Calculated properties

Q: What does DFT (PBEsol) give for +1.6%-strained Ga2In2As3P?
A: The energy of formation from the binary constituents is 36.4 meV atom⁻¹.